- Σ41 (540)[001] symmetric tilt grain boundary in fcc Cu: r²SCAN (remark: not checked against measurements; a lower structure may exist; may depend on the cell's size) work of separation 3.23 J/m²
- m-HfO2 (101) twin boundary: GGA-PBEsol (remark: not checked against measurements) work of separation 2.85 J/m²
- Σ73 (1 1 12)[1-10] symmetric tilt grain boundary in bcc Mo: r²SCAN (remark: not checked against measurements; may depend on the cell's size) work of separation 5.32 J/m²
- 3.4 O atoms per nm² between two CsCl-type NiAl(110) crystals, listed in order from bottom to top, close-packed rows aligned in plane: r²SCAN (remark: this method missed its lab check; an idealized interface; it has moments that may be an artifact) W_sep at the weakest cut 2.88 J/m²
- the (41-54) twin boundary in WC-type MoP: r²SCAN (remark: not checked against measurements) work of separation 2.64 J/m²
- interlayer of carbon (11.5 atoms/nm²) sandwiched between the Al-terminated and Al2-terminated (110) surfaces of θ-phase CuAl2, listed in order from bottom to top, close-packed rows aligned in plane: r²SCAN (remark: this method missed its lab check; an idealized interface; the parted faces rebuild; a lower structure may exist) W_sep at the weakest cut 2.28 J/m²
- the bcc W(110) / 3.5 C atoms per nm² / bcc W(110) junction, listed from the bottom up, close-packed rows parallel: GGA-PBEsol (remark: the same calculation in r2SCAN missed its lab check; an idealized interface) W_sep at the weakest cut 6.27 J/m²
- (413)-twinned interface between two C11b MoSi2 crystals: r²SCAN (remark: not checked against measurements) work of separation 3.00 J/m²
- symmetric [1-100] tilt GB on the (11-25) plane in hcp Re: RPBE (remark: not checked against measurements) work of separation 4.65 J/m²
- FCC Rh grain boundary (Σ9, asymmetric tilt, axis [1-10], planes (11 11 -1)/(-1-11)): r²SCAN (remark: not checked against measurements) work of separation 3.59 J/m²
- Cl-decorated interface (11.5 Cl/nm²) between two L1_2-phase Al3Sc(111) crystals, bottom layer named first, in-plane close-packed rows parallel, upper lead aligned with lower lead: RPBE (remark: the same calculation in r2SCAN missed its lab check; an idealized interface; the parted faces rebuild; a small or negative work is unsure; a lower structure may exist) W_sep at the weakest cut -0.09 J/m²
- Σ59 (7-13)[11-2] symmetric tilt grain boundary in diamond-cubic C: r²SCAN (remark: not checked against measurements; the cut leaves faces that lie above the crystal's plain ones) work of separation 6.98 J/m²